DFT results

crystal; symmetry; system; theory; remark; result
Re_2 cluster on the bare buckled-dimer Ge(100) surface in its p(2×2) cell; -; putative global minimum, including any reaction with the surface; rev-vdW-DF2; "the same calculation in r2SCAN+rVV10 missed its lab check; an atom lies within the surface; the lowest form lies wholly beneath the top layer; it reacts with the surface, and a lower structure may well be missing"; "average adatom–adatom binding energy per atom of the cluster, isolated-adatom reference (positive = attractive) -0.11 eV; formation energy per atom with respect to bulk metal 1.56 eV; per-atom atomisation energy of the adsorbed cluster into gas-phase atoms, leaving the clean slab 6.52 eV"
silicon carbodiimide nitride; #41; Cr_C; HSE06; "less sure for a partly filled d or f shell; a charge may not be stable; the host's gap may be too narrow; this method missed its lab check"; "ε(2+/+) − Ev 0.13 eV; Ec − ε(2+/+) 5.65 eV"